DFT results

crystal	symmetry	functional	result
ReFrF$_{8}$	P4/nmm, no. 129	r2SCAN meta-GGA	effective mass of electrons 16.00 m₀
TlPr$_{3}$	Pm-3m, no. 221	r2SCAN meta-GGA	V$_{zz}$(Tl) 0.00 ×10²¹ V/m²
SrB$_{2}$Se$_{4}$	R-3, no. 148	r2SCAN+rVV10	calculated band gap 2.70 eV
PbTlI$_{2}$Cl	Cmcm, no. 63	r2SCAN+rVV10	magnitude of C$_{Q}$(I) 296 MHz; highest zero-field quadrupole resonance frequency of the I nuclei 88.7 MHz; V$_{zz}$(Cl) 5.39 ×10²¹ V/m²; electric field gradient asymmetry η at the chlorine nucleus 0.50; magnitude of C$_{Q}$(Cl) 10.6 MHz; highest zero-field quadrupole resonance frequency of the Cl nuclei 5.53 MHz